Calculated properties

Calculations on a full inhibitor layer of (dimethylamino)trimethylsilane (bound by SiMe3(NMe2) → SiC5H14N* + ½ H2) on bare ruthenium(10-10) (0.92 nm² cell, 2.2 molecules per nm²) with RPBE//r2SCAN+rVV10 (remark: r2SCAN+rVV10 missed its lab check on layers' densities and losses; its electronic state is in doubt) yield an average ΔE of reaction per molecule of 0.79 eV.

With RPBE//r2SCAN+rVV10, we obtain for a full inhibitor layer of aniline (bound by aniline → C6H6N* + ½ H2) on bare Ta(110) (1.23 nm² cell, 2.4 molecules per nm²) (remark: r2SCAN+rVV10 missed its lab check on layers' densities and losses) an average ΔE of reaction per molecule of -1.18 eV.

With RPBE//r2SCAN+rVV10, we obtain for a full inhibitor layer of butanethiol (bound by BuSH → C4H9S* + ½ H2) on bare iridium(111) (1.59 nm² cell, 5.7 molecules per nm²) (remark: r2SCAN+rVV10 missed its lab check on layers' densities and losses) an average ΔE of reaction per molecule of -0.18 eV.

With rev-vdW-DF2//r2SCAN+rVV10, we obtain for a full inhibitor layer of 1-hexene (bound by BuCHCH2 → BuCHCH2*) on bare molybdenum(110) (1.54 nm² cell, 3.3 molecules per nm²) (remark: r2SCAN+rVV10 missed its lab check on layers' densities and losses; another form of the layer is likelier) an average ΔE of reaction per molecule of -1.90 eV.

With RPBE//r2SCAN+rVV10, we obtain for a full inhibitor layer of CF3C2H4SH (bound by CF3C2H4SH → C3H4SF3* + ½ H2) on bare copper(111) (1.48 nm² cell, 6.1 molecules per nm²) (remark: r2SCAN+rVV10 missed its lab check on layers' densities and losses) an average ΔE of reaction per molecule of 0.31 eV.

Calculations on a full inhibitor layer of (dimethylamino)trimethylsilane (bound by SiMe3(NMe2) + H* → SiC3H9* + C2H7N) on Si0.5Ge0.5(100) with Si–Ge dimers each carrying OH on the Si and H on the Ge, the OH alternating sides along the row (1.22 nm² cell, 3.3 molecules per nm²) with optB88-vdW//r2SCAN+rVV10 (remark: r2SCAN+rVV10 missed its lab check on layers' densities and losses) yield an average ΔE of reaction per molecule of -1.06 eV.

With r2SCAN+rVV10, we obtain for a full inhibitor layer of 1,3-diisopropylimidazol-2-ylidene (bound by IiPr → C9H15N2* + ½ H2) on clean (100) surface of TiN (1.78 nm² cell, 1.7 molecules per nm²) (remark: this method missed its lab check on layers' densities and losses; its electronic state is in doubt) an average ΔE of reaction per molecule of -1.57 eV.

Calculations on a full inhibitor layer of (3-aminopropyl)triethoxysilane (bound by APTES + H* → SiC7H18NO2* + C2H6O) on amorphous HfO2 with 6.7 OH per nm² (1.19 nm² cell, 1.7 molecules per nm²) with rev-vdW-DF2//r2SCAN+rVV10 (remark: r2SCAN+rVV10 missed its lab check on layers' densities and losses; one patch of a glass that a learned potential made) yield an average ΔE of reaction per molecule of -1.31 eV.